compound & space group & system & functional & remark & result & experimental value \\
\hline
ordered Hf0.25Ti0.75O2 & Pmmm, #47 & - & MACE-MPA-0 (machine-learned potential) & - & ΔEf -3.3 eV atom⁻¹ & - \\
C15 CaPt2 & Fd-3m & - & rev-vdW-DF2 & - & softest optical mode frequency at q = 0 (negative if unstable) 70.57 1/cm & - \\
AuCu2 & P-3m1 & -3% uniaxial strain along [0001], other dimensions held & PET-OMAD-S (machine-learned potential) & without LO-TO splitting & ω_max(Γ) 262 1/cm & - \\
Ba2CrReO6 & Fm-3m & - & revTPSS & doubtful: it includes the strain energy of another functional's geometry & ΔEf -2.2 eV atom⁻¹ & - \\
CoCuSn2 & P-3m1, #164 & - & PET-OMat-S (machine-learned potential) & - & volume 18 Å^3/atom & - \\
V2CuGe4 & Cmcm, #63 & - & PBE & - & net magnetic moment μ 0.0 μB per atom & - \\
RhIrO4 & Cmmm, #65 & P = 8 GPa & PBEsol & - & density of states N(E) averaged over approximately EF ± 0.2 eV 0.485 states/eV per atom & - \\
zirconium(III) nitride & P6_3/mmc, #194 & +0.75% biaxial strain parallel to (10-10) & PET-OMat-S (machine-learned potential) & - & softest optical mode frequency at q = 0 (negative if unstable) 159.7 1/cm & - \\
LaSc2S4Br & P4/mmm, #123 & +4.5% shear, axes [001] and [100] & PBE & - & harmonic average of the effective mass of holes over crystal directions 0.624 m_0; strain energy 1.238 meV per atom; shear stress component 0.299 GPa & - \\
NaCuCl2 & P4/mmm, #123 & - & PBE & - & ΔEf -1.0 eV atom⁻¹ & - \\
rock salt silver monochloride & - & - & PBE0@PBE & - & calculated Eg 3.1 eV & band gap 3.25 eV \\
SrHf5 & P2/m, #10 & uniaxial [010] strain of +2.25% & PET-OMAD-S (machine-learned potential) & - & strain energy 3.330 meV per atom; σ_uniaxial (tensile > 0) 1.929 GPa & - \\
Li2ThN2 & P-3, #147 & P = 6 GPa & r2SCAN & - & unit-cell parameter a 6.323 Å; lattice constant c 5.390 Å; crystal density 7.314 g/cm^3; average nearest-neighbor distance 2.060 Å & Li2ThN2 (P-3) at ambient pressure: a = 6.398, c = 5.547 Å, density 6.95 g/cm³ (X-ray density) \\
indium(II) selenide & P6_3/mmc, #194 & - & PBEsol & - & density of states N(E) averaged over approximately EF ± 0.2 eV 0.353 states/eV per atom & - \\
ordered TiW0.5Mo0.5Si2 & Pm, #6 & +1% biaxial strain parallel to (001) & LDA & - & density of states N(E) averaged over approximately EF ± 0.2 eV 0.491 states/eV per atom; strain energy 2.876 meV per atom; average in-plane stress (σxx + σyy)/2 (tensile > 0) 3.369 GPa & - \\
InGaAlAs3 & P3m1, #156 & - & PET-MAD-S 1.6 (machine-learned potential) & - & C44 30.43 GPa; Poisson's ratio from the Hill-averaged bulk and shear moduli 0.267; empirically predicted hardness HV 5.158 GPa; aggregate compressional wave velocity VP 4.683 km/s; transverse sound velocity vt of the polycrystalline aggregate 2.642 km/s; θD from the mean sound velocity 300.5 K & - \\